Computed values

[DD-r²SCAN] monoclinic ZrO2 (P21/c), Ta at the Zr position, spin-polarized, total moment 0 μB at charge state +1 and 1 μB at charge state 0 (remark: the host also self-traps holes; such values missed their lab check): full width at half maximum of the emission band at 0 K for hole capture at charge 0 = 0.57 eV
[HISS] Si, defect pair of a substitutional S dopant and a substitutional Ge dopant, spin-polarized, total moment 0 μB at charge state +2 and 1 μB at charge state +1 (remark: such values missed their lab check): full width at half maximum of the emission band at 0 K for hole capture at charge +1 = 0.14 eV